With RPA@r2SCAN, we obtain for Pt$_5$PdNb$_2$ in C222 an enthalpy of mixing ΔH$_{mix}$ from the I4/mmm end members NbPd$_3$ and NbPt$_3$ of -11.67 meV/atom.